We ran DFT (LDA) on orthorhombic BaWO4 [Cmcm] (remark: doubtful: it includes the strain energy of another functional's geometry) and found that its energy relative to the I41/a structure is 51.94 meV/atom.